First-principles data

Task: estimate the HISS result for a Sn–H defect pair (Sn_Si–Hᵢ) in elemental silicon (net spin 0 μB at charge +1 and 1 μB at charge 0, in a metastable form at charge 0) (remark: one charge is never the lowest (negative U); such barriers missed their lab check, and real ones can be far lower).
Answer: Marcus-theory energy barrier to electron capture, initial charge +1 0.00 eV

Q: What does r²SCAN+SOC + Boltzmann transport with a constant mean free path give for Ta₂Te₃ (C2/m) (r2SCAN structure, axes b < c < a) (remark: the same calculation in r2SCAN missed its lab check; without dispersion, so weakly bound layers or chains may lie too far apart; so anisotropic that a polycrystal's value can lie far from the mean)?
A: The apparent carrier conc. n_Hall at 295 K (from magnitude of avg. R_H) is 0.392 ×10²² cm⁻³ and the Hall mobility at 295 K divided by the mean free path in nm is 2.60 cm² V⁻¹ s⁻¹.